DFT results

Crystal & Symmetry & Case & Theory & Volume [Å³ per atom] \\
\hline
InGa7Se6S2 & No. 156 & at 1.5 GPa & rVV10 & 24 \\
MgCdZn3O5 & No. 160 & - & MACE-MPA-0+D3(BJ) (machine-learned potential) & 13 \\